1. CuP2TeO8 (P21/m): r²SCAN+U electrons per atom (filled shells, Cu 3d) 9.2, band centre from the valence band top (filled shells, Cu 3d) -2.96 eV, electrons per atom (filled shells, P 3p) 1.1, band centre from the valence band top (filled shells, P 3p) -5.29 eV, electrons per atom (filled shells, Te 5s) 1.6, band centre from the valence band top (filled shells, Te 5s) -8.65 eV
2. intermetallic V6Cr5Al (Immm): r2SCAN meta-GGA elastic constant (C44) 45.8 GPa, elastic constant (C55) 82.3 GPa, elastic constant (C66) 47.1 GPa
3. potassium indium plutonium bromide K2InPuBr6 (P21/c): r²SCAN+rVV10 site moments (Pu) 4.80 μB
4. zirconium tantalum carbide ZrTaC (P3m1): r2SCAN meta-GGA mean Bader basin volume (Zr) 14.5 Å³, mean Bader basin volume (Ta) 18.9 Å³, mean Bader basin volume (C) 12.6 Å³
5. Pd4Pt5Zn (P4/mmm): r2SCAN meta-GGA plasma frequency 6.10 eV, rms Fermi velocity 3.83 ×10⁵ m/s, resistivity times mean free path 6.42 ×10⁻¹⁶ Ω m², lowest plasma frequency 4.66 eV, highest plasma frequency 6.70 eV, resistivity times mean free path along best axis 5.12 ×10⁻¹⁶ Ω m²
6. Li4FeRhO6 (C2): r²SCAN+U net moment 0.25 μB/atom
7. Cs2Hg2ThS5 (P2/c): r²SCAN+rVV10 mean Bader basin volume (Cs) 37.6 Å³, mean Bader basin volume (Hg) 25.3 Å³, mean Bader basin volume (Th) 21.0 Å³, mean Bader basin volume (S) 31.7 Å³
8. intermetallic Zr2Ti3Al (P-62c): r2SCAN meta-GGA shear modulus 54.1 GPa, Young's modulus 139 GPa, Poisson ratio 0.28, density 5.13 g/cm³, hydrostatic bulk modulus 105 GPa, universal anisotropy index 0.25